Simulation summary

r2SCAN+rVV10 gives a surface Ga atom (bonded to 3 As, and to Br of the adsorbate; 0.2 Å below the adsorbate-free surface's top heavy atom) beside reacted HBr (split into Br (on Ga) and H (on As)) on bare GaAs (110) substrate (θ = 0.74 nm⁻²) (remark: other products may be lower) a minimum bond distance r_min(Ga–As) of 2.46 Å, a longest Ga-As bond distance of 2.48 Å and a bond length between surface Ga and adsorbate Br of 2.38 Å.